DFT results

According to PBEsol, MnCoPt3Ni3 (space group Pmm2) (1 + 1 superlattice) has a D(E) averaged from about 0.4 eV below to about 0.4 eV above EF of 1.193 states/eV per atom, a spin polarization ratio near the Fermi energy of -33.03 % and a largest local magnetic moment (spin contribution) of 3.430 μB.
At the PET-MAD-S 1.6 (machine-learned potential) level, Li₂NaSi (space group I4/mmm, tetragonal) shows a VRH shear modulus G of 22.55 GPa, an isotropic Young's modulus in the Voigt–Reuss–Hill (VRH) scheme of 54.45 GPa, a highest Γ-point phonon frequency of the simulation cell of 366.1 cm^-1, a νH of 0.207, a longitudinal sound velocity vl (polycrystalline) of 6.226 km/s and a vt (polycrystal) of 3.783 km/s.
According to WC, a two-dimensional (2D) nanosheet of PtSe₂ (two layers, parallel, Se over Se) has an ionization potential (IP) of 5.29 eV.
According to PBEsol, a two-dimensional (2D) nanosheet of HgGeSe₂ (remark: doubtful: it includes the strain energy of another functional's geometry) has an E_f of -0.01 eV/atom.
At the PBE+D3(BJ) level, a sheet of MoSe2 (two layers, parallel, Se over Se) shows a computed energy band gap of 1.39 eV.
At the LDA level, a sheet of ZrS2 (two layers, parallel, S over S) shows an ionization potential (IP) of 6.47 eV.
According to PBE, Al₂SbAs (space group Pmm2, orthorhombic) (3 + 3 superlattice) (remark: doubtful) has an average high-frequency dielectric constant of 11.30 and a static refractive index n(0) averaged over directions of 3.361.
According to PBE+D3(BJ), a two-dimensional (2D) nanosheet of MnS₂ (remark: not the ground state) has a D(E) averaged from about 0.2 eV below to about 0.2 eV above EF of 0.327 states/eV per atom, a spin polarization ratio near the Fermi energy of -23.44 % and a largest local magnetic moment (spin contribution) of 2.661 μB.
According to PET-OMat-S (machine-learned potential), Nb₄CN₂ (space group I4̄m2, tetragonal) has an E_f of -0.82 eV/atom.
According to PBE, Mg3As2 (space group Pn-3m) has a hole effective mass (harmonic mean over directions) of 0.504 m0.
According to r²SCAN, Cd₃ZnS₂TeSe (space group Pm, monoclinic) (1 + 1 superlattice) (remark: doubtful: it includes the strain energy of another functional's geometry) has an E_f of -0.74 eV/atom.
At the PBE level, TiNbCuRuAl₄ (space group Pmm2, orthorhombic) (1 + 1 superlattice) shows a D(E) averaged from about 0.4 eV below to about 0.4 eV above EF of 0.610 states/eV per atom.